Within rev-vdW-DF2, CH2 adsorbed on Ir(111)-(2×2)-O with 0.25 ML O in fcc hollows (coverage 0.98 per nm², reacted: split into CH (on Ir and O) and H (on Ir), 1 C-H bond opened) (remark: not checked against measurements; other products may be lower) is found to have a reactive adsorption energy from the gas (negative if exothermic) of -4.72 eV.
Within RPBE-D3//r2SCAN+rVV10, SiH4(ads) on bare α-phase Al2O3(0001) (coverage 0.73 per nm², reacted: split into SiH3 (on Al and O) and H (on Al), 1 Si-H bond opened) (remark: not checked against measurements; other products may be lower) is found to have a reactive adsorption energy from the gas (negative if exothermic) of -0.95 eV.
Within ωB97M-V//r2SCAN+rVV10, XeF2 adsorbed on Si(100)-(2×1), with one Cl on each dimer atom (coverage 0.85 per nm², reacted: split into Xe (unbound) and 2 × F (on Si), 2 Xe-F bonds opened) (remark: not checked against measurements; other products may be lower) is found to have a reactive adsorption energy from the gas (negative if exothermic) of -6.89 eV.
Within HSE06-D3//r2SCAN+rVV10, SiH4 adsorbed on bare β-Si3N4(0001) (coverage 0.67 per nm², reacted: split into SiH3 (on N and Si) and H (on Si), 1 Si-H bond opened) (remark: not checked against measurements; the surface is metastable, as it has a lower form; other products may be lower) is found to have a reactive adsorption energy from the gas (negative if exothermic) of -4.12 eV.
atomic F adsorbed on amorphous SiO2 with 2.1 OSiMe3 and 2.1 OH per nm² (coverage 0.69 per nm², reacted: on 1 Si, CH3 came loose from the slab, and in the surface 1 Si-C bond opened) was studied in r2SCAN+rVV10 (remark: not checked against measurements; one small patch, and a learned potential made the glass; the surface is metastable, as it has a lower form; other products may be lower), where its reactive adsorption energy from the gas (negative if exothermic) equals -3.28 eV.
Within rev-vdW-DF2//r2SCAN+rVV10, Me2AlCl adsorbed on the Ge(100)-(2×1) surface with each dimer atom capped by one Cl (coverage 0.78 per nm², reacted: split into AlCH3Cl2 (with Cl from the surface, on Cl) and CH3 (on Ge), 1 Al-C bond opened) (remark: not checked against measurements; counts from the monomer, though the vapour can be largely dimers; other products may be lower) is found to have a reactive adsorption energy from the gas (negative if exothermic) of -1.42 eV.
H2O2 on NH-terminated TiN(111), with 1 ML NH in the next-layer N sites (coverage 1.08 per nm², reacted: split into O (on Ti) and OH2 (unbound), 1 O-O and 1 O-H bonds opened and 1 O-H bond formed) was studied in rev-vdW-DF2 (remark: not checked against measurements; an idealized termination; other products may be lower), where its reactive adsorption energy from the gas (negative if exothermic) equals -3.72 eV.
1,3-dimethylimidazol-2-ylidene adsorbed on 4H-SiC(0001), with one OH on each top Si atom (coverage 1.02 per nm², reacted: C5H9N2 (with H from the surface, unbound)) was studied in r2SCAN+rVV10 (remark: not checked against measurements; an idealized termination; other products may be lower), where its reactive adsorption energy from the gas (negative if exothermic) equals -0.98 eV.
Within ωB97M-V//r2SCAN+rVV10, HfCp(NMe2)3 adsorbed on bare rutile TiO2(110) (coverage 0.87 per nm², reacted: split into HfC9H17N2 (on O and Ti) and C2H6N (on Ti), 1 Hf-N bond opened) (remark: not checked against measurements; depends on the slab's thickness; other products may be lower) is found to have a reactive adsorption energy from the gas (negative if exothermic) of -3.14 eV.
SiH2Cl2 adsorbed on bare GaN(10-10) (coverage 1.01 per nm², reacted: split into SiH2Cl (on Ga and N) and Cl (on Ga), 1 Si-Cl bond opened) was studied in ωB97M-V//r2SCAN+rVV10 (remark: not checked against measurements; other products may be lower), where its reactive adsorption energy from the gas (negative if exothermic) equals -3.43 eV.
Within r2SCAN+rVV10, SiCl4 adsorbed on hydroxylated bixbyite Y2O3(111), with 3.1 bridging OH per nm² (coverage 0.52 per nm², reacted: split into SiCl3 (on O and Y) and Cl (on Y), 1 Si-Cl bond opened) (remark: not checked against measurements; other products may be lower) is found to have a reactive adsorption energy from the gas (negative if exothermic) of -4.20 eV.
Within r2SCAN+rVV10, Mo(NtBu)2(NMe2)2 adsorbed on bare W(110) (coverage 0.67 per nm², reacted: split into MoC10H24N3 (on W) and C2H6N (on W), 1 Mo-N bond opened) (remark: this method missed its lab check; other products may be lower) is found to have a reactive adsorption energy from the gas (negative if exothermic) of -5.53 eV.
acetone adsorbed on Co(0001), with a full layer of H in fcc hollows (coverage 1.19 per nm², reacted: C3H7O (with H from the surface, on Co)) was studied in vdW-DF2 (remark: not checked against measurements; other products may be lower), where its reactive adsorption energy from the gas (negative if exothermic) equals -0.58 eV.
Within vdW-DF2, CF3 on clean NiSi(010) (Pnma setting, b the shortest axis) (coverage 0.89 per nm², reacted: split into CF2 (on Si) and F (on Si), 1 C-F bond opened) (remark: not checked against measurements; the thin slab distorts; the surface is metastable, as it has a lower form; other products may be lower) is found to have a reactive adsorption energy from the gas (negative if exothermic) of -3.87 eV.
SiMe3Cl adsorbed on Mo(110), with half a layer of O in threefold hollows (2×1) (coverage 0.89 per nm², reacted: split into SiC3H9 (on O) and Cl (on Mo), 1 Si-Cl bond opened) was studied in vdW-DF2 (remark: not checked against measurements; other products may be lower), where its reactive adsorption energy from the gas (negative if exothermic) equals -1.46 eV.
Within rev-vdW-DF2, SiMe3(OEt) adsorbed on bare Ru(0001) (coverage 0.99 per nm², reacted: split into SiC4H11O (on Ru) and CH3 (on Ru), 1 Si-C bond opened) (remark: the same calculation in r2SCAN+rVV10 missed its lab check; other products may be lower) is found to have a reactive adsorption energy from the gas (negative if exothermic) of -1.50 eV.